formula  space group  theory  volume [Å³ per atom]
ScCl4 (scandium chloride)  C2/m  r²SCAN+rVV10  30.2